monoclinic HfO₂ [P2₁/c, No. 14], Y(Hf)–Liᵢ complex, charge +1, spin 1/2, about C1 symmetry, nucleus: Hf with 7 O at 2.04 to 2.20 Å, 2.1 Å from the atom with the most spin
functional: DD-PBE0 on HSE06 geometries
remark: a lower, rearranged state exists
Voronoi atomic spin population ρ: -0.017 electrons